Computed values

V3MoO6 [#206] | r2SCAN+U | bulk modulus: 212 GPa